DFT results

According to HSE06, a neutral Zn vacancy (site 2 of 4) in ordered Sr0.25Ca0.75Zn2 (P3m1) (36-atom cell) has a near-Fermi-level density of states (DOS, window half-width ≈ 0.4 eV) of 0.406 states/eV per atom.
At the r2SCAN+D3(BJ) level, a neutral Pt self-interstitial in BaPt2Al2 (P4/nmm) (30-atom cell) shows a near-Fermi-level density of states (DOS, window half-width ≈ 0.4 eV) of 0.480 states/eV per atom.
At the PBEsol level, a neutral Ru-on-Al antisite (next to 5 Al, 8 Ru and 1 W) in WRu5Al4 (P4/mmm) (40-atom cell) shows a near-Fermi-level density of states (DOS, window half-width ≈ 0.4 eV) of 0.689 states/eV per atom.
According to r2SCAN+SOC, Pt substituting for Zr (3-fold site) in hexagonal ZrO (P-62m) (16.7% Pt) has a near-Fermi-level density of states (DOS, window half-width ≈ 0.4 eV) of 0.337 states/eV per atom.
According to r²SCAN, ordered Sr0.5Ca0.5Bi3 (P4/mmm) (remark: doubtful) has a near-Fermi-level density of states (DOS, window half-width ≈ 0.4 eV) of 0.528 states/eV per atom.
According to HSE06, a neutral O vacancy (next to 2 Bi) in Ba4FeBi3O12 (Im-3m) (40-atom cell) has a near-Fermi-level density of states (DOS, window half-width ≈ 0.4 eV) of 0.059 states/eV per atom and a maximum local spin moment of 4.072 μ_B.
According to r²SCAN, neutral H in an interstitial position in Pd12Au3Sb (P4/mmm) (32-atom cell) has a near-Fermi-level density of states (DOS, window half-width ≈ 0.4 eV) of 0.943 states/eV per atom.
According to HSE06, CoMg4 (Pm-3m) has a near-Fermi-level density of states (DOS, window half-width ≈ 0.4 eV) of 0.433 states/eV per atom and an ω_max(Γ) of the simulation cell of 387.2 cm⁻¹.
At the HSE12s level, Si-site Bi in tricopper silicide (C2/m) (1 in 8) shows a near-Fermi-level density of states (DOS, window half-width ≈ 0.4 eV) of 0.249 states/eV per atom.
According to HSE06, TaNbCo5Ni (P4/mmm) has a near-Fermi-level density of states (DOS, window half-width ≈ 0.4 eV) of 0.435 states/eV per atom.
At the SOGGA level, LaCuO3 (Imma) shows a near-Fermi-level density of states (DOS, window half-width ≈ 0.4 eV) of 0.267 states/eV per atom.
According to HSE06, Pd-site Ni in MnP-type palladium monosilicide (1 in 16) has a near-Fermi-level density of states (DOS, window half-width ≈ 0.4 eV) of 0.226 states/eV per atom.